{"formula": "amorphous Ta71Sc29 oxide", "xc": "r2SCAN", "remark": "a learned potential made the glass", "static dielectric constant": 17.974}
{"formula": "melt-quenched amorphous B₀.₅₇Si₀.₂₃Al₀.₂O₁.₆₁", "xc": "r2SCAN", "remark": "a learned potential made the glass", "static dielectric constant": 4.315}